DFT results

Task: estimate the LDA on r2SCAN+rVV10 geometries result for an M-phase (P21/c) HfO<sub>2</sub> (-111) film with 6 layers of metal ions and vacuum on both sides (bare, doped with 1 Ca for Hf and 1 O vacancy per 44 Å² cell, dopants in the outermost cation layer) (remark: not checked against measurements).
Answer: solution energy (taking up rock-salt CaO and giving off monoclinic HfO2) -0.642 eV per Ca and change on doping in the vacuum-level step (face near the dopants minus far face) -0.88 eV